Calculated properties

cubic elpasolite Rb$_2$NaHoF$_6$ by DFT (r2SCAN) (remark: doubtful) -> computed largest eigenvalue gap in the neighborhood of the Fermi level 3.044 eV, computed E$_{gap}$ (HOMO-LUMO) 3.044 eV
MgCu$_8$In$_3$ intermetallic [P3m1], $\mathrm{Si_{In}}$ defect (next to 12 Cu, 3 In and 1 Mg), 1-in-9 replacement by hybrid DFT (HSE06) -> electronic density of states near the Fermi level (within about 0.4 eV) 0.177 states/eV per atom
magnesium cadmium zinc telluride (MgCdZnTe$_3$), (010) surface slab, film thickness ~9 Å, plane indexed on the ordered lattice by GAM -> ionisation energy 5.35 eV
zirconium selenide (Zr$_3$Se$_4$) [P$\bar{1}$] by DFT (r2SCAN) -> a-axis lattice constant 3.692 angstrom, unit cell dimension b 6.736 angstrom, c-axis length 7.450 angstrom, D$_{calc}$ 6.125 g/cc, average nearest-neighbor distance ⟨d$_{NN}$⟩ 2.706 angstrom, average distance between Zr and its 6 nearest neighbours 2.756 angstrom